diffusion of the pair of substitutional Al and a vacancy on Ni sites along the (011) twin boundary in MnP-type NiSi by PBEsol (remark: not checked against measurements) -> segregation energy from the same defect in bulk NiSi (negative if bound) -0.74 eV